Computed values

Calculations on Cr$_8$Ru$_5$ (10$\bar{1}$1) in R$\bar{3}$m (7.9 Å slab) with PBEsol yield a calculated energy gap of 0.00 eV.

With PBEsol, we obtain for Hf$_2$In$_3$Mg in P4/mmm a density of states N(E) averaged over approximately E$_F$ ± 0.4 eV of 0.533 states/eV per atom.

Calculations on the (010) surface of Ag3AuS2 in Ibam (6.3 Å film) with PBEsol yield an electron affinity (EA) of 3.47 eV.

With rSCAN, we obtain for antifluorite GeMg$_2$ (110) (11.2 Å slab) an electron affinity (EA) of 3.71 eV.

Calculations on a neutral vacant phosphorus site (Va$_{\mathrm{P}}$) in CaCsP in P4/nmm (calculated in a cell of 48 atoms) with r2SCAN+D3(BJ) (remark: doubtful: the moment doesn't fit the electron count, so bands are partly filled on this k-mesh) yield a net spin magnetic moment per cell of 0.750 μB and a largest on-site spin moment of 0.046 μB.

With PBEsol, we obtain for a (11$\bar{2}$0) surface slab of Ni$_2$P$_2$Ta (≈15-Å-thick layer with the outermost Ni substituted by Ru, indices in the ordered crystal's lattice basis) an average nearest-neighbour interatomic distance of 2.247 Å, a thickness between the outermost atoms of 13.11 Å and a nearest-neighbour separation between a substitutional atom and the host film of 2.212 Å.

With r2SCAN+rVV10, we obtain for antiferroelectric O$_3$PbZr an E$_{form}$ of -2.77 eV per atom.

With v2-sregTM, we obtain for Co3Cu5 in R-3m a density of states N(E) averaged over approximately E$_F$ ± 0.4 eV of 0.583 states/eV per atom, a spin polarization near the Fermi level of -46.92 % and a largest on-site spin moment of 1.716 μB.

Calculations on Co$_7$Ge$_3$ (100) in C2/m (12.0 Å slab) with PBEsol yield a magnetization M of 0.60 μB/atom.

With PBEsol, we obtain for N$_2$NbY in Pnma a K$_0$ of 230 GPa.

With r2SCAN+SOC, we obtain for Mo$_3$Nb$_2$Ti in P4/mmm a calculated energy gap of 0.00 eV.

With MS0, we obtain for MoTa$_4$ in R$\bar{3}$m an atomic volume of 17.1 Å^3/atom.